Simulation summary

r2SCAN on r2SCAN+rVV10 geometries gives an O atom (in C4H12NO3Si; bonded to H and O; accepting 2 H bonds from O, donating an H bond to O) of the adsorbed product of the step O-SiMe2(NMe2)* + O3 → O-SiMe2(NMeCH2-OOOH)* (earlier: SiMe2(NMe2)2 binds at O-H and loses NMe2 as HNMe2) on (101)-oriented α-cristobalite SiO2 with a single-silanol surface concentration of 4.9 × 10¹⁴ cm⁻² (adsorption density 0.61 nm⁻²) (remark: the product may have lower forms; less sure, as electrons probably drifted into a level that the hole pulls down) a Bader atomic charge q(O) in the core-hole final state, hole charge counted of -0.40 e and an increase in the adsorbate's Bader electron population with the core hole (an overestimate of the charge transfer) of 0.13.
r2SCAN on r2SCAN+rVV10 geometries gives a surface O atom (bonded to H and Hf, and to Ta of the adsorbate; 0.1 Å above the adsorbate-free surface's top heavy atom) beside intact adsorbed Ta(NMe2)5 on hydroxylated (-111) face of monoclinic-phase HfO2 bearing 2.3 terminal and 2.3 bridging OH groups per square nanometer (adsorption density 0.76 nm⁻²) (remark: at best metastable, as a reacted form is lower) an O Bader charge (ground state) of -1.32 e and a Bader atomic charge q(O) in the core-hole final state, hole charge counted of -0.88 e.
r2SCAN on r2SCAN+rVV10 geometries gives a surface O atom (bonded to Al, and to P of the adsorbate; level with the adsorbate-free surface's top heavy atom) beside reacted PCl3 (split into Cl2P (on O) and HCl (with H from the slab, with no bond to the surface)) on amorphous Al2O3 surface at a coverage of 7.2 OH per nm² (adsorption density 0.90 nm⁻²) (remark: one small patch, and a learned potential made the glass; the surface is metastable, as it has a lower form; other products may be lower) an O Bader charge (ground state) of -1.55 e and a Bader atomic charge q(O) in the core-hole final state, hole charge counted of -0.90 e.
r2SCAN on r2SCAN+rVV10 geometries predicts that an O atom (bonded to Mo, and to Zn of the surface) of intact adsorbed MoO2Cl2 on hydroxyl-terminated wurtzite ZnO(0001) with bridging OH at a surface density of 5.6 nm⁻² (adsorption density 0.92 nm⁻²) (remark: the slab has an unscreened polarization field; partly dissociated, with a bond stretched by over 18%; a bond of the surface opens) has an O Bader charge (ground state) of -0.97 e, a Bader atomic charge q(O) in the core-hole final state, hole charge counted of -0.65 e and an increase in the adsorbate's Bader electron population with the core hole (an overestimate of the charge transfer) of 0.34.
r2SCAN on r2SCAN+rVV10 geometries gives an O atom (bonded to C and Si, and to Zn of the surface) of intact adsorbed Si(OEt)4 on bare amorphous InGaZnO4 substrate (adsorption density 0.86 nm⁻²) (remark: one small patch, and a learned potential made the glass; at best metastable, as a reacted form is lower) an O Bader charge (ground state) of -1.35 e, a Bader atomic charge q(O) in the core-hole final state, hole charge counted of -0.80 e and an increase in the adsorbate's Bader electron population with the core hole (an overestimate of the charge transfer) of 0.18.
r2SCAN on r2SCAN+rVV10 geometries gives an O atom (bonded to H and C, and to Zr of the surface; donating an H bond to O) of intact adsorbed MeOH on monoclinic ZrO2(-111) hydroxylated to 4.5 bridged OH groups/nm² (adsorption density 0.75 nm⁻²) (remark: a bond of the surface opens) an O Bader charge (ground state) of -1.27 e, a Bader atomic charge q(O) in the core-hole final state, hole charge counted of -0.76 e and an increase in the adsorbate's Bader electron population with the core hole (an overestimate of the charge transfer) of 0.23.